We ran r2SCAN+rVV10 on USnTe (P4/nmm, no. 129) and found that its electronic DOS at the Fermi energy is 0.94 per eV per atom.